1. platinum silicide (Pt2Si) (space group I4/mmm), Si excess of 0.2 at.%: r2SCAN + dilute-defect thermodynamics (remark: this method missed its lab check on diffusion in compounds) Q_eff (Pt vacancy, ∥ c, 300 °C), formation plus migration 2.07 eV, Q_eff (Pt interstitial, ∥ c, 300 °C), formation plus migration 4.79 eV